PET-OMAD-S (machine-learned potential) predicts that SnGePb4 (P3m1) has an elastic tensor component C44 of 10.54 GPa, a polycrystalline Poisson's ratio ν (Hill average) of 0.355, a longitudinal sound velocity vl (polycrystalline) of 2.507 km/s, a transverse sound velocity vt of the polycrystalline aggregate of 1.188 km/s and a Debye temperature ΘD from the average sound velocity of 119.6 K.